CsAg3Te2 in C2/m, no. 12 by r²SCAN+rVV10 => density 6.70 g/cm³, energy above competing phases -22 meV/atom, cohesive energy 3.03 eV/atom
Al3B4N in P3m1, no. 156 by r2SCAN meta-GGA => density 3.09 g/cm³, cohesive energy 5.38 eV/atom, states at Fermi level 0.111 per eV per atom